Simulation summary

Formula; Symmetry; System; experiment; Functional; Remark; Result
Na4Cd4As3P; P-43m; -; -; HSE; -; mean electron mass 0.03 electron masses
TaPd2Cu; P4/mmm; -; -; PBEsol+DMFT; -; "largest lasting moment of a d shell in the paramagnet 0.010 μB; largest instantaneous moment of a d shell 0.731 μB; mass enhancement of the quasiparticles 1.012"
MgNi5; Cmmm; (010) surface, 10.7 Å film; -; r2SCAN+rVV10; -; surface energy 2.8 J/m²
Hf2TaNb3C6; P-3m1; neutral Nb vacancy (site 2 of 2), 48 atoms per supercell, pure elements as reference; -; r2SCAN+SOC; doubtful; defect formation energy 4.9 eV
Hf5Ti2C7; C2/m; neutral Hf vacancy (site 1 of 3), 42 atoms per supercell, pure elements as reference; -; r2SCAN+D3(BJ)-ATM+SOC; doubtful: it includes the strain energy of another functional's geometry; defect formation energy 9.9 eV
SrSbO2Cl; Cmcm; neutral Sb vacancy, 30-atom cell; -; r²SCAN; -; "theoretical widest gap near the Fermi level 2.747 eV; theoretical gap between filled and empty levels 0.000 eV"
CaMnFeSi2; I-4m2; -; -; HISS; -; theoretical band gap 0.0 eV
SrPdPt2O6; Cmmm; Ni substituting for Pd, 1 in 4; -; GGA-PBEsol; -; density of states within about 0.4 eV of the Fermi level 0.231 states/eV per atom
LaIr2Al2(100) surface; P4/nmm; 8.5 Å slab; -; r²SCAN; -; density of states within about 0.2 eV of the Fermi level 0.574 states/eV per atom
cubic Laves phase YCo2; Fd-3m; -; a = 7.216 Å (Laves phase, X-ray powder diffraction); r²SCAN; -; lattice constant a 7.177 Å
Mn3Al9Si; P63/mmc; Ag substituting for Mn, 1 in 6; -; r²SCAN; -; substitution energy 2.1 eV
Mn3CoFe6Ni6; I4mm; -; -; r²SCAN; -; "density of states within about 0.4 eV of the Fermi level 0.661 states/eV per atom; spin polarisation near the Fermi level -50.31 %; largest spin moment on one atom 3.607 μB; energy of mixing from Mn2Fe3Ni3 and Co2Fe3Ni3 in the P4mm structure -7.354 meV/atom"
Hf2AsP; R3m; (11-20) surface, 5.5 Å film; -; mBEEF; -; theoretical band gap 0.0 eV
Ge3SeS2; Ima2; -; -; r2SCAN+rVV10; -; volume 22 Å³ per atom
Ta3Mo3Al2C4; P-3m1; neutral Ta vacancy (3-fold site), 48-atom cell; -; r²SCAN; doubtful: the cells may differ in a second way, such as a distortion that only some of them made, so their differences needn't come from the stated change; largest shift of a host atom 0.139 Å
AgGaGeSe4; I-4; neutral Ga vacancy, supercell size: 56 atoms; -; AK13; -; "net spin moment of the cell 1 μB; largest spin moment on one atom 0.310 μB"